## Sr2ZnAsP in Cmc21
r2SCAN+rVV10 results
bulk over shear modulus: 1.66
longitudinal sound speed: 4.55 km/s
transverse sound speed: 2.63 km/s
mean sound speed: 2.92 km/s
Debye temperature: 294 K
minimum lattice thermal conductivity: 0.62 W/(m K)

## cubic La12Si6Sn in Im-3
r2SCAN meta-GGA results
states at the Fermi level per eV per atom of its element (La 5d): 0.77
states at the Fermi level per eV per atom of its element (La 4f): 0.064
states at the Fermi level per eV per atom of its element (Sn 5s): 0.011
states at the Fermi level per eV per atom of its element (Sn 5p): 0.028
states at the Fermi level per eV per atom of its element (Si 3p): 0.083

## rhombohedral Br6InKPb2 in R3
r2SCAN+rVV10 results
computed band gap: 2.85 eV

## triclinic C12H8Br2CoN4 in P-1
r2SCAN+rVV10 results
elastic constant (C44): 5.2 GPa
elastic constant (C55): 1.9 GPa
elastic constant (C66): 1.6 GPa
elastic constant (C14): -0.3 GPa
elastic constant (C15): -1.9 GPa
elastic constant (C16): 0.0 GPa

## tetragonal InRh2Ta2 in I4/mmm
r2SCAN meta-GGA results
elastic constant (C11): 233 GPa
elastic constant (C12): 180 GPa
elastic constant (C13): 164 GPa
elastic constant (C33): 195 GPa
elastic constant (C44): 66.1 GPa
elastic constant (C66): 88.5 GPa

## orthorhombic Nb14PtSn in Cmmm
r2SCAN meta-GGA results
permittivity at 633 nm (ε1): -8.1
permittivity at 633 nm (ε2): 26

## orthorhombic CoFeY in Imma
r2SCAN meta-GGA results
magnetisation: 0.75 T
spin polarisation at Fermi level: -40 %

## SrMg4In15 in P4/mmm
r2SCAN meta-GGA results
permittivity at 633 nm (ε1): -37
permittivity at 633 nm (ε2): 15